Calculated properties

formula, space group, case, functional, computed band gap [eV]
Ga4PAsSb2, Pmm2, -1.5% uniaxial strain along [010], B3PW91, 0.99
Pd₃PtNi₄Ge₂Si₂, "I4mm, no. 107", -, r²SCAN+rVV10, 0.00
WMo3N4, P-3m1, -, optB88-vdW, 0.00
BSF, "P3m1, no. 156", -, LDA, 3.78
SrCaLaTaO₆, "Cm, no. 8", -, PBEsol, 3.61
CuInAl3GaO8, R3m, "-1.5% biaxial strain in the (0001) plane, other dimensions held", HSE06, 1.66
In₂GaAl₂As₅, "R3m, no. 160", at 1 GPa, HSE06, 1.07
Cu₂GaBTe₄, "I4̄, no. 82", +0.5% uniaxial strain along [100], r²SCAN+D4, 1.02
NbVB₈, "C2/m, no. 12", -, HSE06, 0.00
Co3PtN, Pm-3m, -1% biaxial strain in the (001) plane, HSE06, 0.00
Mg4RhCu3, P4/mmm, -, HSE06, 0.00
GaAl₃AsSb₃, "R3m, no. 160", +1.5% uniaxial strain along [1-100], HSE06, 0.76
MgZn₂Al₃, "Cmmm, no. 65", on the lattice of MgZn2Ga3, PBEsol, 0.00
SnZnS2, R3m, -, HSE06, 1.62
CsLiSnBr₄Cl₂, "C2, no. 5", -, HSE06, 3.34
silver lanthanum molybdate, "I4̄, no. 82", -, DD-RSH-CAM, 5.47